Computed values

ωB97M-V/SMD//B3LYP-D4 run on Zn(OH)(H2O)2-OZn(OH)(H2O)2 + HF2⁻ reaction in water (Zn-O cleavage, cluster model of In, Ga, Zn or Sn oxide, e.g. IGZO, ITO), 3 added explicit waters, c(etchant) = 1 mol/L, via initial addition of the new group to the metal (remark: this method missed its lab check; includes the metal's uptake of water; the metal may hold too few waters; forms with a further bridge, which can be much lower, were left out) finished: Gibbs free energy of the reactant complex relative to the separated reactants at 25 °C = -30.1 kJ mol⁻¹, ΔG of TS1 for Zn-F bond formation at 25 °C with respect to the separate reactants = -14.3 kJ mol⁻¹, intermediate free energy referenced to the free reactants (bond not yet broken, entering group other than water bonded to the metal, 25 °C) = -35.3 kJ mol⁻¹, Gibbs energy of the second transition state relative to the separated reactants (Zn-O forms and Zn-O breaks, 25 °C) = 9.3 kJ/mol, product-complex free energy at 25 °C, referenced to the free reactants = -18.7 kJ mol⁻¹
LC-ωPBE-D3(BJ)/SMD//B3LYP-D4 run on aqueous cleavage of the Si-C bond of Si(OH)3-CH2NH2 (a cluster model of a low-k film, as made or after a plasma) by HF2⁻, associative pathway, 3 additional explicit waters, etchant concentration 1 mol/L (remark: this method missed its lab check) finished: Gibbs free energy of the reactant complex relative to the separated reactants at 25 °C = -19.0 kJ mol⁻¹, ΔG of TS1 for Si-F bond formation at 25 °C with respect to the separate reactants = 10.3 kJ mol⁻¹, free energy of the adduct intermediate relative to the isolated reactants at 25 °C = -3.6 kJ mol⁻¹, relative free energy of TS2 at 25 °C (Si-C cleavage and H transfer, separated reactants taken as zero) = 101.4 kJ mol⁻¹, product-complex free energy at 25 °C, referenced to the free reactants = -116.9 kJ mol⁻¹
r2SCAN-D4/SMD//B3LYP-D4 run on breaking of the Si-O bond in a cluster model of SiO2, Si(OH)3-OSi(OH)3, on reaction with NH3 in the aqueous phase, associative pathway, 3 additional explicit waters, etchant concentration 1 mol/L (remark: this method missed its lab check) finished: Gibbs free energy of the reactant complex relative to the separated reactants at 25 °C = -2.9 kJ mol⁻¹, ΔG of TS1 for Si-N bond formation at 25 °C with respect to the separate reactants = 38.4 kJ mol⁻¹, free energy of the adduct intermediate relative to the isolated reactants at 25 °C = 24.1 kJ mol⁻¹, ΔG_TS2 relative to the free reactants (Si-O breaking, T = 25 °C) = 85.2 kJ mol⁻¹, product-complex free energy at 25 °C, referenced to the free reactants = 37.0 kJ mol⁻¹
PBE0-D3(BJ)/SMD//B3LYP-D4 run on Ge-Ge bond oxidation by ClO⁻ in water (Ge cluster model GeH2(GeH3)-GeH3), 3 extra explicit waters, c(etchant) = 1 mol/L, oxidation in one step (remark: this method missed its lab check) finished: Gibbs free energy of the reactant complex relative to the separated reactants at 25 °C = 29.1 kJ mol⁻¹, Gibbs energy of the transition state relative to the separated reactants (2 Ge-O bonds form, Ge-Ge breaks and O-Cl breaks, 25 °C) = 113.7 kJ/mol, product-complex free energy at 25 °C, referenced to the free reactants = -289.0 kJ mol⁻¹
ωB97M-V/SMD//B3LYP-D4 run on bond-breaking attack by water, assisted by H2NCH2CH2NH2, on the Si–O bond of the low-k SiOCH model cluster Si(CH3)3–OSiH3 in the aqueous phase, associative pathway, 3 additional explicit waters, etchant concentration 1 mol/L (remark: this method missed its lab check) finished: Gibbs free energy of the reactant complex relative to the separated reactants at 25 °C = 23.1 kJ mol⁻¹, Gibbs free energy of the first transition state (Si-O bond formation and H transfer) relative to the separated reactants at 25 °C = 87.1 kJ mol⁻¹, free energy of the adduct intermediate relative to the isolated reactants at 25 °C = 80.4 kJ mol⁻¹, ΔG_TS2 relative to the free reactants (Si-O breaking, T = 25 °C) = 85.0 kJ mol⁻¹, product-complex free energy at 25 °C, referenced to the free reactants = 29.7 kJ mol⁻¹
ωB97M-V/C-PCM//B3LYP-D4 run on aqueous oxidation of the Ge-Ge bond of GeH2(GeH3)-GeH3 (a cluster model of germanium) by H2O2 with NH3, 3 extra explicit H2O, preassociated etchant at 1 mol/L, concerted oxidation (remark: this method missed its lab check) finished: Gibbs free energy of the reactant complex relative to the separated reactants at 25 °C = 43.9 kJ mol⁻¹, product-complex free energy at 25 °C, referenced to the free reactants = -299.1 kJ mol⁻¹
PBE0-D3(BJ)/SMD//B3LYP-D4 run on acid hydrolysis of the Ta–O bond in the Ta2O5 cluster model TaO(OH)2-OTaO(OH)2 by aqueous H3O⁺, with 2 extra water molecules treated explicitly, 1 mol L⁻¹ etchant, via hydrolysis (remark: this method missed its lab check; includes the metal's uptake of water; the metal may hold too few waters; forms with a further bridge, which can be much lower, were left out) finished: Gibbs free energy of the reactant complex relative to the separated reactants at 25 °C = -49.1 kJ mol⁻¹, Gibbs energy of activation Δ‡G from separated reactants (tantalum–oxygen bond cleavage, T = 25 °C) = 12.4 kJ mol⁻¹, product-complex free energy at 25 °C, referenced to the free reactants = -17.1 kJ mol⁻¹
PBE0-D3(BJ)/SMD//B3LYP-D4 run on Si–O bond cleavage in the borosilicate glass cluster model Si(OH)3–OB(OH)3⁻ by aqueous OH⁻, associative pathway, 3 additional explicit waters, etchant concentration 1 mol/L (remark: this method missed its lab check; continuum solvation is poor at so high a charge) finished: Gibbs free energy of the reactant complex relative to the separated reactants at 25 °C = -3.5 kJ mol⁻¹, ΔG of TS1 for Si-O bond formation at 25 °C with respect to the separate reactants = 65.8 kJ mol⁻¹, free energy of the adduct intermediate relative to the isolated reactants at 25 °C = 46.2 kJ mol⁻¹, ΔG(separated reactants → TS2) for Si–O bond cleavage with transfer of hydrogen at 25 °C = 54.1 kJ mol⁻¹, product-complex free energy at 25 °C, referenced to the free reactants = 6.4 kJ mol⁻¹